Simulation summary

BaP2O6 in P212121 by DFT-r2SCAN → K/G 1.81, compressional wave velocity 4.68 km s⁻¹, speed of sound (transverse waves) 2.64 km s⁻¹, average speed of sound 2.93 km s⁻¹, Debye characteristic temperature 362 K, minimum phonon thermal conductivity 0.95 W m⁻¹ K⁻¹
TlSn2VF8 in P-1, No. 2 by r2SCAN+U → distance between the nearest vanadium and fluorine atoms 1.92 Å, distance between the nearest tin and fluorine atoms 2.04 Å, distance between the nearest thallium and fluorine atoms 2.72 Å